Computed values

When an isolated Zn⁰–Ir⁰ atom pair (lowest electronic state found, classical scattering by the repulsive part of the potential, by centre-of-mass energy) is calculated with scalar-relativistic r2SCAN (remark: not checked against measurements), the momentum-transfer cross section at 100 eV is 4.43 Å², the momentum-transfer cross section at 300 eV is 2.86 Å², the momentum-transfer cross section at 1000 eV is 1.64 Å² and the momentum-transfer cross section at 3000 eV is 0.930 Å².

We ran scalar-relativistic PBE0 on an isolated Co⁰–Xe⁰ atom pair (lowest electronic state found, classical scattering by the repulsive part of the potential, by centre-of-mass energy) (remark: not checked against measurements) and found that its momentum-transfer cross section at 100 eV is 4.40 Å², its momentum-transfer cross section at 300 eV is 2.78 Å², its momentum-transfer cross section at 1000 eV is 1.53 Å² and its momentum-transfer cross section at 3000 eV is 0.810 Å².

We ran scalar-relativistic CCSD(T) on an isolated Si⁰–Si⁰ atom pair (lowest electronic state found, classical scattering by the repulsive part of the potential, by centre-of-mass energy) (remark: not checked against measurements) and found that its momentum-transfer cross section at 100 eV is 2.73 Å², its momentum-transfer cross section at 300 eV is 1.46 Å², its momentum-transfer cross section at 1000 eV is 0.677 Å² and its momentum-transfer cross section at 3000 eV is 0.268 Å².

When an isolated Mo⁰–Cd⁰ atom pair (lowest electronic state found, classical scattering by the repulsive part of the potential, by centre-of-mass energy) is calculated with scalar-relativistic PBE0 (remark: not checked against measurements), the momentum-transfer cross section at 100 eV is 5.12 Å², the momentum-transfer cross section at 300 eV is 3.20 Å², the momentum-transfer cross section at 1000 eV is 1.83 Å² and the momentum-transfer cross section at 3000 eV is 0.994 Å².

We ran scalar-relativistic ωB97M-V on an isolated Be⁰–Lu⁰ atom pair (lowest electronic state found, classical scattering by the repulsive part of the potential, by centre-of-mass energy) (remark: not checked against measurements) and found that its momentum-transfer cross section at 100 eV is 2.39 Å², its momentum-transfer cross section at 300 eV is 1.31 Å², its momentum-transfer cross section at 1000 eV is 0.605 Å² and its momentum-transfer cross section at 3000 eV is 0.267 Å².

We ran scalar-relativistic ωB97M-V on an isolated pair of neutral C and Os atoms (lowest electronic state found, classical scattering by the repulsive part of the potential, by centre-of-mass energy) (remark: not checked against measurements) and found that its momentum-transfer cross section at 100 eV is 2.55 Å², its momentum-transfer cross section at 300 eV is 1.59 Å², its momentum-transfer cross section at 1000 eV is 0.801 Å² and its momentum-transfer cross section at 3000 eV is 0.376 Å².

When an isolated O⁰–Sr⁰ atom pair (lowest electronic state found, classical scattering by the repulsive part of the potential, by centre-of-mass energy) is calculated with scalar-relativistic PBE0 (remark: not checked against measurements), the momentum-transfer cross section at 100 eV is 2.61 Å², the momentum-transfer cross section at 300 eV is 1.60 Å², the momentum-transfer cross section at 1000 eV is 0.769 Å² and the momentum-transfer cross section at 3000 eV is 0.341 Å².

We ran scalar-relativistic r2SCAN on an isolated Ar⁰–In⁰ atom pair (lowest electronic state found, classical scattering by the repulsive part of the potential, by centre-of-mass energy) (remark: not checked against measurements) and found that its momentum-transfer cross section at 100 eV is 4.43 Å², its momentum-transfer cross section at 300 eV is 2.59 Å², its momentum-transfer cross section at 1000 eV is 1.36 Å² and its momentum-transfer cross section at 3000 eV is 0.666 Å².

We ran scalar-relativistic MP2 on an isolated Co⁰–Pd⁰ atom pair (lowest electronic state found, classical scattering by the repulsive part of the potential, by centre-of-mass energy) (remark: not checked against measurements; less sure, as one determinant describes the pair poorly) and found that its momentum-transfer cross section at 100 eV is 3.84 Å², its momentum-transfer cross section at 300 eV is 2.46 Å², its momentum-transfer cross section at 1000 eV is 1.39 Å² and its momentum-transfer cross section at 3000 eV is 0.758 Å².

When an isolated Zn⁰–Pd⁰ atom pair (lowest electronic state found, classical scattering by the repulsive part of the potential, by centre-of-mass energy) is calculated with scalar-relativistic CCSD(T) (remark: not checked against measurements), the momentum-transfer cross section at 100 eV is 4.26 Å², the momentum-transfer cross section at 300 eV is 2.68 Å² and the momentum-transfer cross section at 1000 eV is 1.45 Å².

When an isolated Br⁰–Cs⁰ atom pair (lowest electronic state found, classical scattering by the repulsive part of the potential, by centre-of-mass energy) is calculated with scalar-relativistic ωB97M-V (remark: not checked against measurements), the momentum-transfer cross section at 100 eV is 5.74 Å², the momentum-transfer cross section at 300 eV is 3.45 Å², the momentum-transfer cross section at 1000 eV is 1.84 Å² and the momentum-transfer cross section at 3000 eV is 0.959 Å².

When an isolated Ti⁰–Re⁰ atom pair (lowest electronic state found, classical scattering by the repulsive part of the potential, by centre-of-mass energy) is calculated with scalar-relativistic CCSD(T) (remark: not checked against measurements; a point of its curve is missing; less sure, as one determinant describes the pair poorly), the momentum-transfer cross section at 100 eV is 3.89 Å², the momentum-transfer cross section at 300 eV is 2.58 Å², the momentum-transfer cross section at 1000 eV is 1.50 Å² and the momentum-transfer cross section at 3000 eV is 0.805 Å².